DFT results

Task: estimate the r2SCAN on r2SCAN+rVV10 geometries result for the reaction Ge-O + HF → Ge-F + H-O of one molecule with one Ge-O bond in amorphous GeO2 (mean over 3 typical bonds) (remark: the same calculation in r2SCAN+rVV10 missed its lab check on reaction energies; a learned potential made the glass; at some sites the attacked bond doesn't fully break).
Answer: energy of reaction from the separated gas molecule and glass, negative when energetically favored -0.04 eV

Q: What does r2SCAN+rVV10 give for the reaction [C2H3O2]* + MoOCl4 → Cl* + [C2H3O2]MoOCl3 at a full inhibitor layer of acetic acid (bound by AcOH + OH* → C2H3O2* + H2O; 3.4 per nm²), less one molecule per cell, on amorphous SiO2 surface bearing 4.1 OH groups per nm² (1.45 nm² surface unit cell) (remark: not checked against measurements; one patch of a glass that a learned potential made; the slab has a lower form)?
A: The ΔE, separated reactants → adsorbed products is -0.64 eV and the reaction energy including product desorption, relative to the separated reactants is 0.14 eV.